According to AM05, HfZr2N3 (P-6m2) (biaxially strained by +0.5% in the (0001) plane) has a density of states within about 0.4 eV of the Fermi energy of 0.242 states/eV per atom.
At the PBE level, Sn2Ge7Pb3 (P3m1) shows a density of states within about 0.4 eV of the Fermi energy of 0.259 states/eV per atom.